r²SCAN+U gives YNi2SbO6 (R3) an E above hull of 39 meV per atom, a volumetric mass density of 6.11 g/cm³ and an E$_{form}$ (SOC) of -2.087 eV atom⁻¹.
r²SCAN+SOC gives electron transport in GaSiTe (R$\bar{3}$m) (remark: The undoped crystal's own electrons and holes change the coefficient by 10 μV/K or more up to 10¹⁸ per cm³ at 900 K, and the second set's often at heavier doping and lower temperature too. Those values hang on the gap, and on giving electrons and holes the same relaxation time. r2SCAN usually makes a gap too narrow. HSE06 gives these bands a gap of 1.08 eV) a thermopower at 900 K for a doping level of 1e+18 cm⁻³ of -398 μV/K, a thermopower at 900 K for a doping level of 1e+19 cm⁻³ of -452 μV/K, a thermopower at 900 K for a doping level of 1e+20 cm⁻³ of -267 μV/K and a thermopower at 900 K for a doping level of 1e+21 cm⁻³ of -120 μV/K.
r²SCAN+SOC gives electron transport in CaSr$_{2}$O$_{3}$ (P$\bar{3}$m1) a largest ratio of power factor to scattering time at 300 K of 11 ×10¹⁰ W/(m K² s), a largest ratio of power factor to scattering time at 600 K of 30 ×10¹⁰ W/(m K² s) and a largest ratio of power factor to scattering time at 900 K of 54 ×10¹⁰ W/(m K² s).
r²SCAN+rVV10 gives Ga₂TeSeS (No. 9) a phonon contribution to the Helmholtz free energy (T = 50 K) of 30 meV per atom, a phonon contribution to the Helmholtz free energy (T = 100 K) of 26 meV per atom, a phonon contribution to the Helmholtz free energy (T = 200 K) of 4 meV per atom, a phonon contribution to the Helmholtz free energy (T = 298 K) of -28 meV per atom, a phonon contribution to the Helmholtz free energy (T = 600 K) of -169 meV per atom and a phonon contribution to the Helmholtz free energy (T = 1000 K) of -416 meV per atom.
r²SCAN predicts that Zn3V2O8 (Cmce) has a mean on-site interatomic force constant (IFC) for Zn of 134 N/m, a mean on-site interatomic force constant (IFC) for V of 743 N/m and a mean on-site interatomic force constant (IFC) for O of 229 N/m.
r²SCAN+SOC predicts that electron transport in Al$_{4}$CdAs$_{4}$Se (R3m) has a largest ratio of power factor to scattering time at 300 K of 9.3 ×10¹⁰ W/(m K² s), a largest ratio of power factor to scattering time at 600 K of 24 ×10¹⁰ W/(m K² s) and a largest ratio of power factor to scattering time at 900 K of 41 ×10¹⁰ W/(m K² s).
HSE06+SOC predicts that hexagonal gallium telluride (P6$_{3}$/mmc) has an intrinsic carrier concentration at 600 K of 1.2e+16 per cm³ and an intrinsic carrier concentration at 900 K of 2.9e+17 per cm³.
r²SCAN+rVV10 gives beta-technetium trichloride (evaluated at temperature T = 300 K) a median mean free path of heat-carrying phonons of 48 nm, a median velocity of the phonons responsible for heat conduction of 2.7 km s⁻¹ and a median phonon scattering time for heat-carrying modes of 15 ps.
r²SCAN+U gives TiCoCa$_{2}$O$_{6}$ (P2$_{1}$/c) an rms atomic displacement of calcium per Cartesian direction at 298 K of 0.080 Å, an rms atomic displacement of cobalt per Cartesian direction at 298 K of 0.049 Å, an rms atomic displacement of titanium per Cartesian direction at 298 K of 0.062 Å and an rms atomic displacement of oxygen per Cartesian direction at 298 K of 0.077 Å.
r²SCAN+rVV10 gives InS (indium monosulfide) (R$\bar{3}$m) an rms atomic displacement of indium per Cartesian direction at 0 K of 0.043 Å and an rms atomic displacement of sulfur per Cartesian direction at 0 K of 0.054 Å.
HSE06+SOC predicts that electron transport in AlGeO$_{3}$ (P$\bar{3}$1m) has a thermopower at 900 K for a doping level of 1e+18 cm⁻³ of -530 μV/K, a thermopower at 900 K for a doping level of 1e+19 cm⁻³ of -334 μV/K and a thermopower at 900 K for a doping level of 1e+20 cm⁻³ of -154 μV/K.
HSE gives Ca$_{3}$BaTe$_{4}$ (P6$_{3}$/mmc) an optical permittivity ε$_{opt}$ of 5.72, a real part of the refractive index of 2.39, a double refraction of 0.063, a sub-bandgap reflectance of 0.168 and an optical polarizability of 40.2 Å³ per formula unit.